DFT results

Within PBE+D3(BJ), Al2InGa3As6 [P31m] (+1.6% biaxial strain in the (0001) plane, other dimensions held) is found to have a m_e* of 0.03 mₑ.
Within DFT-PBEsol, Li2NbO6Ta [R3, no. 146] ((0001)-plane biaxial strain: -1%) is found to have an ε_⊥ (normal to the (0001) plane) of 0.629 %.
Within DFT-r2SCAN, Br2OSr2 [Cmmm, no. 65] is found to have a calculated lowest direct band-gap energy E_dir of 4.054 eV.
Within WC, VMoN2 [P-3m1] (-3% biaxial strain in the (0001) plane) is found to have a V/N of 8.7 Å³ per atom.